[harmonic transition-state theory on r2SCAN+rVV10//rev-vdW-DF2] reaction HfH(cyclo[CCHCHCHCH])(Cp)* → HfH(cyclo[CCHCHCHCH])* + (Cp)* on Hf/N-terminated HfN(100) (remark: the same calculation in rev-vdW-DF2 missed its lab check on barriers): log10(k_f/s⁻¹) at 200 °C = 5.3, log10(k_f/s⁻¹) at 300 °C = 6.7, log10(k_f/s⁻¹) at 400 °C = 7.7, log10(k_rev/s⁻¹) at 300 °C, per site at unit coverages = 9.2
[r2SCAN] a-InZnO (In:Zn = 1:5), O atom (bonded to 4 Zn at 1.91 to 2.03 Å), melt-quench model no. 4, without defects (remark: such values missed their lab check; a learned potential made the glass): ¹⁷O quadrupole coupling constant (C_Q) = 2.69 MHz, quadrupolar asymmetry = 0.42
[r2SCAN with HSE06 band edges] ZrO2 in P42/nmc, Fe on Zr's site (remark: less sure for a partly filled d or f shell; a charge may not be stable; the host's gap may be too narrow; this method missed its lab check): (+/0) defect level above the top of the valence band = 1.44 eV, (+/0) defect level below the bottom of the conduction band = 4.27 eV, (0/-) defect level above the top of the valence band = 1.52 eV, (0/-) defect level below the bottom of the conduction band = 4.18 eV, (2-/4-) defect level above the top of the valence band = 5.60 eV, (2-/4-) defect level below the bottom of the conduction band = 0.11 eV
[BEEF-vdW on rev-vdW-DF2 geometries] clean rutile SnO2(110), ordered monolayer of the carboxylic acid C13H26O2 (R-COOH → RCOO* + H*, R = dodecyl, H* on a surface anion), molecules packed at 4.66 per nm², 2 to a cell (remark: not checked against measurements; sensitive to the slab's thickness; not every molecule is bonded to the surface; protons moved, so the layer isn't quite the equation's product): grafting energy per molecule from the vapour onto the ungrafted surface (favourable when negative) = -2.21 eV